Simulation summary

Calculations on CaGa2 [P6/mmm] with DFT (PBEsol) yield a density of 4.654 g/cm³ and a mean distance to the nearest neighbour of 2.728 Å.
With DFT (PBE), we obtain for monoclinic AlInN4Y2 [Cm, monoclinic] a density of 5.919 g/cm³, a mean distance to the nearest neighbour of 2.180 Å, a lattice constant a of 10.94 Å, a lattice constant b of 3.251 Å, a lattice constant c of 5.953 Å and a β of the conventional cell of 95.32 °.
With DFT (PBE), we obtain for cubic HfO3Sr a density of 7.358 g/cm³, a mean distance to the nearest neighbour of 2.241 Å, a lattice constant a of 4.139 Å and a mean distance from the Hf site to its 6 nearest neighbours of 2.069 Å. Experiment gives HfO3Sr (Pm-3m) a = 4.08 Å (E2_1 (perovskite type)). Experiment gives HfO3Sr (perovskite) a density of 7.74 g/cm³ (from unit-cell volume).
Calculations on hexagonal GaTe [P63/mmc] with rev-vdW-DF2 yield a density of 5.319 g/cm³, a mean distance to the nearest neighbour of 2.572 Å, a lattice constant a of 4.104 Å, a lattice constant c of 16.89 Å and a mean distance from the Te site to its 3 nearest neighbours of 2.694 Å. When GaTe (P63/mmc) is measured, a = 4.06, c = 16.96 Å (GaS type). When GaTe (monoclinic, C2/m) is measured, the density is 5.44 g/cm³.